DFT results

The (2-1-12) surface of Ta2C in P-31m was studied in r2SCAN meta-GGA, where its workfunction equals 4.0 eV.

Within r2SCAN meta-GGA, parsonsite (Pb2UO2(PO4)2) is found to have a shear modulus of elasticity of 23 GPa and a tensile modulus of 60 GPa.

the rubidium lutetium zinc selenide RbLuZnSe3 in Cmcm, no. 63 was studied in r2SCAN+rVV10, where its theoretical energy band gap equals 2.6 eV.

intermetallic LaMgAl3 in I-4m2, no. 119 was studied in r2SCAN with the coupling to phonons, where its linear specific heat coefficient γel (r2SCAN, incl. any SOC correction) equals 7.83 mJ/(mol K²).

Ag2MnSiS4 in I-4 was studied in HSE06 hybrid DFT, where its theoretical lowest direct bandgap equals 3.08 eV and its theoretical band-gap energy (incl. SOC) equals 2.88 eV.

Within r2SCAN meta-GGA, intermetallic Zr2MoPd in Fm-3m, no. 225 is found to have a cell volume per atom of 18 A^3/atom.

intermetallic La2Rh4Ga3 in Cmce, no. 64 was studied in r2SCAN meta-GGA, where its resistivity ρ at 300 K equals 67 uOhm cm.

The (0001) face of copper manganese telluride Cu3Mn3Te8 in R-3m, no. 166 was studied in r2SCAN meta-GGA, where its workfunction equals 5.2 eV.